a-GeO2, one H2 molecule, at one cell's lowest site, centred 3.03 Å from the nearest atom of the undisturbed glass, closest contact H to O 2.83 Å, at rest
functional: r2SCAN+rVV10
remark: a learned potential made the glass
highest harmonic vibrational wavenumber of the guest in the rigid glass: 4360 cm^-1
2nd highest harmonic eigenfrequency of the guest with the glass immobilised: 330 cm^-1
ω_harm of the guest (3rd highest mode, fixed host): 190 cm^-1
rigid-host harmonic frequency ω of guest mode 4 (in descending order of frequency): 170 cm^-1
rigid-host harmonic frequency ω of guest mode 5 (in descending order of frequency): 130 cm^-1